Calculated properties

hybrid DFT (HSE06) gives a (100) film of La3Pd (about 7 Å thick) a work function of 2.9 eV.
HSEsol predicts that rhombohedral Au$_2$CuZn$_4$ (R-3m, #166) has a density of states within about 0.2 eV of the Fermi energy of 0.229 states/eV per atom.
SevenNet-0 (machine-learned potential) gives tetragonal Sr$_4$CaBi$_2$O$_2$ (P4/mmm, #123) a volume of 29 Å^3/atom.
AM05 predicts that orthorhombic Ge$_3$C (Imm2, #44) (remark: doubtful: it includes the strain energy of another functional's geometry) has an E$_f$ of 0.7 eV atom⁻¹.
DFT (PBEsol) gives triclinic In$_2$SiO$_5$ (P-1, #2) a VRH shear modulus G of 60.76 GPa, a polycrystalline Young's modulus (Hill) of 156.5 GPa and a polycrystalline Poisson's ratio ν (Hill average) of 0.288.
DFT (PBEsol) gives La2Ni2Ga (Cmmm) (remark: without LO-TO splitting) a highest phonon wavenumber at q = 0 (without LO–TO splitting) of 158 cm-1.
DFT (r2SCAN) gives a (11-20)-oriented trigonal CoAs$_2$O$_6$ surface (P-31m, #162) (4.8 Å film) (remark: not the ground state) a total magnetic moment per atom of 0.3 μB/atom.
DFT-LDA gives the neutral Sc self-interstitial (Sc$_\text{i}$) in rhombohedral ScZr$_4$Se$_8$ (R-3m, #166) (26-atom cell, from the pure elements) (remark: doubtful: it includes the strain energy of another functional's geometry) a defect formation enthalpy ΔH$_f$ of -2.2 eV.
rVV10 predicts that a sheet of NbVS5 (P21/m) (2 layers) has a cleavage energy of 0.5 J m⁻².
DFT (r2SCAN) predicts that the neutral P self-interstitial (P$_\text{i}$) in hexagonal LiSrP (P6$_3$/mmc, #194) (24-atom cell, from the pure elements) has a defect formation enthalpy ΔH$_f$ of 1.5 eV.
OFR2 predicts that monoclinic ordered Ta$_{0.5}$Nb$_{0.5}$Cl$_3$Br (C2, #5) has an electron effective mass m* of 2.85 m_e.
BEEF-vdW predicts that Cl substituting for S in LuSBr (Pmmn) (1 in 8) has a theoretical max. energy gap near E$_F$ of 2.882 eV and a theoretical E$_{LUMO}$ − E$_{HOMO}$ of 0.000 eV.
vdW-DF-C09 gives a B-for-C substitution (B$_\text{C}$) in hexagonal Tl$_3$CO$_3$F (P6$_3$/m, #176) (1 in 4) (remark: doubtful: the moment doesn't fit the electron count, so bands are partly filled on this k-mesh) a cell spin magnetic moment of 0.875 μ_B and a highest spin moment of any atom of 0.204 μ_B.
DFT (r2SCAN) predicts that a thin film exposing the (100) face of MoIr$_8$ (about 8 Å thick ({110} on the underlying cubic axes), with Co for the outermost Ir) has a density of states within about 0.2 eV of the Fermi energy of 1.000 states/eV per atom, a spin polarisation near the Fermi level of -18.91 % and a highest spin moment of any atom of 2.132 μ_B.
DFT (r2SCAN) predicts that a Fe-for-Ti substitution (Fe$_\text{Ti}$) in L12 TiPt$_3$ (1 in 8) (remark: doubtful) has an energy of substitution of 2.0 eV.
HISS predicts that a freestanding sheet of triclinic H$_3$CdSI$_3$ (P1, #1) (4 layers) has a theoretical smallest direct gap of 2.309 eV and a directionally averaged hole effective mass (harmonic mean) of 1.451 m_e.
hybrid DFT (HSE06) predicts that orthorhombic Na$_3$AuCo$_4$O$_8$ (Imm2, #44) (remark: doubtful: the cell and its end members may not have kept one structure) has an enthalpy of mixing ΔH$_{mix}$ from the P63/mmc end members AuCoO$_2$ and NaCoO$_2$ of 42.82 meV atom⁻¹.
vdW-DF-cx gives a Si-for-Ga substitution (Si$_\text{Ga}$) in rhombohedral LaAuGa$_2$ (R-3m, #166) (1 in 16) (remark: doubtful: it includes the strain energy of another functional's geometry) an energy of substitution of 0.0 eV.
DFT (r2SCAN) predicts that trigonal Ti$_{12}$Al$_6$CN$_5$ (P-31m, #162) has an E$_f$ of -1.2 eV atom⁻¹.
DFT-LDA gives a (11-20)-oriented rhombohedral CaSn$_2$ surface (R-3m, #166) (4.4 Å film) a theoretical electronic band gap of 0.0 eV.
DFT (r2SCAN) gives a C-for-N substitution (C$_\text{N}$) (next to 2 Al, 1 Ga and 1 In) in monoclinic ordered In$_{0.2}$Ga$_{0.2}$Al$_{0.6}$N (Cm, #8) (1 in 15) an energy of substitution of 4.0 eV.
DFT (PBEsol) gives trigonal BaAlSnH (P3m1, #156) a Debye temperature (elastic) of 296.9 K.
hybrid DFT (HSE06) gives a neutral F interstitial defect (F$_\text{i}$) in rhombohedral KBa$_2$O$_6$I (R-3, #148) (30-atom cell) a theoretical E$_{LUMO}$ − E$_{HOMO}$ of 2.640 eV, a cell spin magnetic moment of 1 μ_B and a highest spin moment of any atom of 0.508 μ_B.
DFT-LDA gives a freestanding sheet of gamma-H$_4$NBr (1 layer) a directionally averaged hole effective mass (harmonic mean) of 4.342 m_e.